Computed values

According to PBEsol, Ba4TlIn3Sb4 in Cm, No. 8 has an average bond length from Tl to its 3 closest atoms of 3.061 Å and an average bond length from In to its 3 closest atoms of 3.007 Å. According to r2SCAN, AlHI in Immm, No. 71 (remark: doubtful: it relaxed to a cell whose proportions differ from the given one's by over 8%) has a lowest optical-branch frequency at the BZ center (negative for an imaginary mode) of -53.12 cm⁻¹, a mean high-frequency relative permittivity of 6.219 and a directionally averaged long-wavelength refractive index of 2.494.